a Ga DB (Sb_2O back-bonded) near Al2O3/GaSb(001) with Ga termination (0.2 Å into the GaSb from interface 1, the upper cation-terminated (001) face of GaSb against Al2O3, total charge 0, reaction: Ga• + HF → Ga-F + H) was studied in RPBE (remark: one path at one site in one model; the released atom ends up bonded, not free; an end point may not be fully relaxed; the path dips below its start; the reactants have a lower arrangement; not checked against measurements), where its energy change from the isolated neutral dangling bond and gaseous HF to the initial state equals 0.41 eV.

a Si dangling bond (backed by three C) near the interface of SiO2 on the polar faces of 4H-SiC (model 3) (0.6 Å into the 4H-SiC from interface 1, the Si face, (0001), of 4H-SiC against SiO2, total charge 0, reaction: Si• + HF → Si-F + H) was studied in DFT (r2SCAN) (remark: one path at one site in one model; the released atom ends up bonded, not free; not checked against measurements), where its energy change from the isolated neutral dangling bond and gaseous HF to the initial state equals -0.27 eV, its transition-state energy relative to the isolated neutral dangling bond and gas-phase HF equals 0.77 eV and its final-state energy relative to the isolated neutral dangling bond and gas-phase HF equals -2.97 eV.